Simulation summary

r2SCAN run on Al2CO [P-4m2], +4.5% (001) biaxial strain finished: E(ε) − E(0) = 32.23 meV/atom, ⟨σ∥⟩ (tension positive) = 10.41 GPa
MACE-MPA-0 (machine-learned potential) run on Pt2P3N [P21], -4.5% uniaxial strain along [010], other dimensions held finished: E(ε) − E(0) = 24.84 meV/atom, uniaxial tensile stress (negative in compression) = -12.93 GPa
r2SCAN+rVV10 run on SnGe3Si6 [Imm2], -1.5% (100) biaxial strain finished: E(ε) − E(0) = 6.037 meV/atom, ⟨σ∥⟩ (tension positive) = -2.946 GPa
PBEsol+D3 run on GaInSTe [P-3m1], -1% (0001) biaxial strain finished: E(ε) − E(0) = 1.621 meV/atom, ⟨σ∥⟩ (tension positive) = -0.867 GPa
MS0 run on In3Al2P2As3 [Imm2], +4.5% shear strain between [100] and [001] finished: E(ε) − E(0) = 7.491 meV/atom, shear stress = 2.192 GPa
HSE06 run on Mn2Ge [P63/mmc], -0.5% (0001) biaxial strain (remark: doubtful) finished: E(ε) − E(0) = 0.472 meV/atom, ⟨σ∥⟩ (tension positive) = -0.788 GPa
r2SCAN-L run on SnSi2Ge3 [I-4m2], under uniaxial strain of +2% in the [001] direction, other dimensions fixed finished: E(ε) − E(0) = 1.048 meV/atom, uniaxial tensile stress (negative in compression) = 2.359 GPa
r2SCAN run on beta-Ga2Se3, +3% (010) biaxial strain finished: E(ε) − E(0) = 11.64 meV/atom, ⟨σ∥⟩ (tension positive) = 2.345 GPa
PBEsol run on rhombohedral perovskite AlLaO3, under uniaxial strain of +2% in the [11-20] direction, other dimensions fixed finished: E(ε) − E(0) = 4.220 meV/atom, uniaxial tensile stress (negative in compression) = 6.782 GPa
LAK run on HgTe [F-43m], -2.4% (001) biaxial strain finished: E(ε) − E(0) = 4.710 meV/atom, ⟨σ∥⟩ (tension positive) = -0.899 GPa
SCAN+rVV10 run on ZrSn2S3Se3 [P3m1], -0.75% uniaxial strain along [11-20] finished: E(ε) − E(0) = 0.011 meV/atom, uniaxial tensile stress (negative in compression) = -0.826 GPa
HISS run on CaSrSb4 [P-1], +0.5% (001) biaxial strain finished: E(ε) − E(0) = 0.410 meV/atom, ⟨σ∥⟩ (tension positive) = 0.413 GPa
r2SCAN run on brookite (TiO2), +0.8% uniaxial strain parallel to [001] finished: E(ε) − E(0) = 0.432 meV/atom, uniaxial tensile stress (negative in compression) = 1.740 GPa
PBEsol run on Ga2In3P3Sb2 [R3m], +3% uniaxial strain parallel to [1-100] finished: E(ε) − E(0) = 5.356 meV/atom, uniaxial tensile stress (negative in compression) = 1.929 GPa
r2SCAN+D3(BJ) run on BiYK2S4 [P2/m], +2.25% uniaxial strain parallel to [100] finished: E(ε) − E(0) = 3.149 meV/atom, uniaxial tensile stress (negative in compression) = 1.735 GPa
WC run on Al4PAs3 [R3m], +2% (0001) biaxial strain finished: E(ε) − E(0) = 8.786 meV/atom, ⟨σ∥⟩ (tension positive) = 3.100 GPa